Computed values

harmonic transition-state theory on RPBE//rev-vdW-DF2 predicts that the reaction Ni(iPr-amd)2* → Ni(CH3CH(CH3)NC(CH3)NC(CH3)CH3)(iPr-amd)* + H* on Al/Ni-terminated NiAl(110) precovered with 8.5 H per nm² (1.64 nm² cell, iPr-amd: N,N'-diisopropylacetamidinate) (remark: the barrier may be far too high, as the path may not begin at the reactant's lowest pose; the surface itself rearranges; any barrier to entering the layer is left out; may be too fast, as any rise to the separated fragments isn't counted) has a log10 of the unblocked reaction probability per gas-surface encounter at 300 °C (no blocking by the layer) of -26.9. LC-ωPBE-D3(BJ)/SMD//B3LYP-D4 predicts that the aqueous-phase attack of H2O on the oxide of SiGe (modeled by the Ge(OH)3-OSiH3 cluster) with rupture of the Ge–O bond (neat H₂O, associative path, 4 added explicit H₂O) (remark: this method missed its lab check; the change with temperature is unreliable) has a log10 k (Eyring, per bond, k in s⁻¹, 80 °C, pure water) of 2.6 and a log10 k (Eyring, per bond, k in s⁻¹, 160 °C, pure water) of 2.3. DFT (PBEsol) predicts that the band of the C-C stretch of CH3 bonded to C (mixed with the N-C stretch of CH3 bonded to N; the higher in wavenumber of 2 such; 2 modes per cell) at the reacting site before the step N-Hf(NH2)(NEtMe)2* + NH3 → N-Hf(NH2)2(NEtMe)* + HNEtMe (earlier: Hf(NEtMe)4 binds at N-H and loses NEtMe as HNEtMe, then NH3 replaces the grafted group's NEtMe with NH2, releasing HNEtMe) on β-Si3N4(0001) with 6.0 NH2 and 6.0 NH per nm² (1.5 nm² cell) (remark: not checked against measurements) has an IR intensity per cell with the field normal to the surface of 7.4 km/mol. RPBE on rescaled rev-vdW-DF2 geometries predicts that Pd substituting for one Al atom at a depth of 4.3 Å in Al/Rh-terminated RhAl(110) (remark: the same calculation in rev-vdW-DF2 missed its lab check on pure metals) has a substitutional formation energy E_form (Pd supplied by solid palladium, Al removed to solid aluminum) of 2.41 eV.